First-principles data

At the PBEsol+DMFT at 600 K with a fixed double counting, paramagnetic level, nickel titanium sulfide (NiTiS3) (C2/m) (double counting: fixed, kelvin: 600) shows a band gap of the paramagnetic state from DMFT of 0.0 eV, a DMFT quasiparticle mass enhancement m*/mb of 1.8, an electronic specific heat coefficient γ per formula unit from dynamical mean-field theory of 11.0 mJ/(mol K²), a maximum single-axis long-lived local moment of the paramagnetic phase from DMFT of 0.5 μB and a max. local √⟨m_z²⟩ (DMFT) of 1.45 μB. According to PBEsol+DMFT at 600 K with a fixed double counting, paramagnetic, Li2Fe3Ni9Si4P3 (P-6) (double counting: fixed, kelvin: 600) has a band gap of the paramagnetic state from DMFT of 0.0 eV, a DMFT quasiparticle mass enhancement m*/mb of 2.1, an electronic specific heat coefficient γ per formula unit from dynamical mean-field theory of 81.9 mJ/(mol K²), a maximum single-axis long-lived local moment of the paramagnetic phase from DMFT of 1.1 μB and a max. local √⟨m_z²⟩ (DMFT) of 1.98 μB.